We ran rVV10+U on KLaHf₂O₆ in Amm2, No. 38 (remark: doubtful) and found that its effective mass of electrons is 1.30 m0.

When WMoIrPt in Pmm2, No. 25 is calculated with r²SCAN, the N(E) within ~0.2 eV of EF is 0.473 states/eV per atom and the Fermi-surface average of vF is 5.717 10⁵ m/s.

We ran LAK on NaLiAsPN₄ in I4̄, No. 82 (remark: doubtful) and found that its hole effective mass (harmonic mean over directions) is 1.422 m0.

We ran PW91 on LiBaAs in P6̄m2, No. 187 and found that its V/N is 27.2 Å^3/atom.